formula & symmetry & system & method & remark & result \\
\hline
monoclinic NiSc$_3$Zn$_2$ & P2/m & - & r²SCAN & - & volume 17.4 Å^3/atom \\
monoclinic VP$_4$ (vanadium tetraphosphide) & C2/m & - & r²SCAN & - & lattice parameter a 9.979 Å; length of lattice vector b 3.205 Å; c-axis length 5.136 Å; calculated density 3.735 g/cm3; mean nearest-neighbor separation 2.241 Å; β (conventional cell) 108.8 ° \\
orthorhombic CuGaO$_4$Pd & Imma & - & r²SCAN & - & lattice parameter a 5.897 Å; length of lattice vector b 6.055 Å; c-axis length 8.454 Å \\
BaAl2Ge2 & I4/mmm & (100) surface, 4.3 Å film & GGA-PBEsol & - & workfunction 3.81 eV \\
rhombohedral In$_3$N$_5$Sc$_2$ & R3m & - & r²SCAN & - & calculated bandgap 1.14 eV \\
Cs4Se2TeS3 & P1 & - & rSCAN & doubtful: it includes the strain energy of another functional's geometry & E$_f$ -0.92 eV per atom \\
orthorhombic Cs$_2$LiNaSeTe & I2$_1$2$_1$2$_1$ & - & BEEF-vdW & - & hole effective mass m$_h$* harmonically averaged over directions 1.021 mₑ \\
BaSi & Pnma & neutral Si vacancy, 32-atom cell, Si-rich & HSE & doubtful: it includes the strain energy of another functional's geometry & formation energy E$_f$ 1.66 eV \\
tetragonal CuMoTi & P4/nmm & - & GGA-PBEsol & - & near-Fermi-level density of states (DOS, window half-width ≈ 0.2 eV) 0.518 states/eV per atom; Hill shear modulus 86.95 GPa; modulus of elasticity (Hill average) 226.0 GPa; second-order elastic constant C$_{11}$ 309.3 GPa; second-order elastic constant C$_{12}$ 141.4 GPa; second-order elastic constant C$_{13}$ 120.2 GPa \\
Pb7F12Cl2 & P-6 & - & vdW-DF3-opt1 & - & calculated maximum gap around the Fermi energy 4.125 eV; calculated energy of the lowest unoccupied state relative to the highest occupied state 4.125 eV \\
Li4ZnN2 & R-3m & (11-20) surface, 9.0 Å film & HSEsol & - & calculated smallest direct gap 2.266 eV \\
tetragonal Mg$_4$Y$_5$Zn & P4/mmm & - & r²SCAN & - & lattice parameter a 3.730 Å; c-axis length 19.17 Å \\